First-principles data

## rhombohedral MgFeC2O6 (R-3)
PBEsol+SOC results
net magnetization: 0.4 μ_B/atom

## orthorhombic MnO2 (manganese oxide) (Pnnm)
LDA+U results
net magnetization: 0.0 μ_B/atom

## tetragonal Y2Mn3CoSi4 (yttrium manganese cobalt silicide) (P-4m2)
PBEsol+SOC results
net magnetization: 0.5 μ_B/atom

## rhombohedral V3Mn4Si (vanadium manganese silicide) (R-3m), under uniaxial strain of +2% in the [1-100] direction
r2SCAN results
remark: doubtful
net magnetization: 0.1 μ_B/atom

## tetragonal Ru-Fe-Ga compound RuFe3Ga4 (P4/mmm)
HSE06 results
remark: doubtful: it relaxed to a cell whose proportions differ from the given one's by over 8%
net magnetization: 1.0 μ_B/atom

## orthorhombic Co-Ga compound Co5Ga3 (Cmmm)
PBEsol results
net magnetization: 0.5 μ_B/atom

## orthorhombic Fe-Pd-Ni compound Fe5PdNi6 (Cmmm), uniaxial ε_[100] = -4.5%, ε⊥ = 0
PBEsol results
net magnetization: 1.4 μ_B/atom

## orthorhombic Mn-Au compound MnAu5 (Amm2)
HSE06 results
net magnetization: 0.0 μ_B/atom

## monoclinic Sr2CuF8 (strontium copper fluoride) (C2/m)
PBEsol+U results
net magnetization: 0.1 μ_B/atom

## tetragonal Co-Sn compound Co2Sn3 (P-4c2), biaxially strained by +2% in the (001) plane
PBEsol results
remark: doubtful
net magnetization: 0.2 μ_B/atom

## VPSe (Immm)
PBEsol results
net magnetization: 0.1 μ_B/atom

## monoclinic ZrTa2VS8 (zirconium tantalum vanadium sulfide) (P2/m)
HSE06+D3(BJ) results
net magnetization: 0.2 μ_B/atom

## cubic Ti-Ag compound TiAg (Pm-3m)
SCAN results
remark: doubtful
net magnetization: 0.6 μ_B/atom

## triclinic CrAs2S4 (P-1)
BEEF-vdW results
net magnetization: 0.0 μ_B/atom

## CrAu3 (Pm-3m), -2% biaxial strain in the (001) plane
LDA results
net magnetization: 1.1 μ_B/atom

## hexagonal MnCN2 (P6_3/mmc)
HISS results
remark: not the ground state
net magnetization: 1.2 μ_B/atom

## tetragonal Fe-Au compound Fe3Au2 (P4/mmm), lattice parameters set to Fe3Ni2 values
LDA results
net magnetization: 1.0 μ_B/atom

## hexagonal Fe2AsTe (P6_3/mmc)
HSE06 results
net magnetization: 1.1 μ_B/atom

## tetragonal Eu-Sc-Pt compound Eu3ScPt4 (P4/mmm)
r2SCAN results
net magnetization: 2.6 μ_B/atom

## B2 NiMn (Pm-3m), +2% uniaxial strain along [001]
PBEsol+SOC results
net magnetization: 2.1 μ_B/atom

## cubic MoTlBr6 (molybdenum thallium bromide) (Fm-3m)
r2SCAN results
net magnetization: 0.1 μ_B/atom

## triclinic CuV2O6 (copper vanadium oxide) (P-1), under uniaxial strain of +2% in the [001] direction
PBEsol results
net magnetization: 0.1 μ_B/atom

## BaMn2Sn2 (I4/mmm)
PBEsol results
net magnetization: 0.0 μ_B/atom

## cubic Ti-Mn-Co-Ga compound TiMnCoGa (F-43m), biaxially strained by -0.8% in the (001) plane
mTASK results
net magnetization: 1.2 μ_B/atom

## hexagonal Sr-Co-Ni compound SrCoNi4 (P-6m2)
OFR2 results
net magnetization: 0.6 μ_B/atom

## FeCoC (P2/m), spins parallel
LDA results
net magnetization: 0.4 μ_B/atom

## monoclinic Mn6S4SeTe (Cm), under uniaxial strain of +1.5% in the [001] direction
r2SCAN results
remark: not the ground state
net magnetization: 2.5 μ_B/atom

## NpSn3 (P4/mmm)
r2SCAN results
net magnetization: 0.0 μ_B/atom

## tetragonal Mn-Co-Ni-Pd compound Mn8Co10NiPd (I4/mmm), at 7.5 gigapascals
mBEEF results
net magnetization: 1.8 μ_B/atom

## orthorhombic Fe-Pt-Pd-Ni compound Fe3PtPdNi7 (Pmmm), strained +3.6% in shear between [010] and [001]
PBEsol results
net magnetization: 1.1 μ_B/atom

## cubic Mn2FeSi (manganese iron silicide) (F-43m)
PBEsol+SOC results
remark: doubtful
net magnetization: 0.5 μ_B/atom

## Mn2CoSi (F-43m), on the lattice of Mn2CoZn
PBEsol results
remark: doubtful
net magnetization: 0.8 μ_B/atom